{"formula": "thermal ALD of ruthenium by successive exposures of Ru(0001) to Ru(acac)2(CO)₂, HI and H₂", "case": "doses: 10 Pa for 2 s then 100 Pa for 10 s then 100 Pa for 10 s, with 5 s purges, acac: acetylacetonate", "xc": "a mean-field microkinetic model on rev-vdW-DF2 (worse than guessing on published processes)", "remark": "this model missed its lab check; the model has no sink for the precursor's carbon, so any that stays limits growth; no growth of Ru, with solid C favoured; that may be false, as this functional puts deposition too far uphill; not yet steady", "net Ru GPC at 100 °C [atoms/nm²]": 0.0092}
{"formula": "thermal RuSi ALD with Ru(CO)₅ in the first half-cycle and SiH₃N(CH₃)₂ in the second on the Ru/Si-terminated RuSi(110) substrate (CsCl structure type)", "case": "doses: 10 Pa for 2 s then 100 Pa for 10 s, with 5 s purges", "xc": "a mean-field microkinetic model on rev-vdW-DF2 (worse than guessing on published processes)", "remark": "this model missed its lab check; growth from the precursor alone may be false; the model has no sink for the precursor's carbon, so any that stays limits growth; saturation is unsure, as dense layers rebuild the surface; unlimited, CVD-like growth from an endless supply of gas, off the film's composition, with solid C favoured", "net Ru GPC at 200 °C [atoms/nm²]": 110, "net Si GPC at 200 °C [atoms/nm²]": 160, "net Ru GPC at 400 °C [atoms/nm²]": 130000, "net Si GPC at 400 °C [atoms/nm²]": 200000}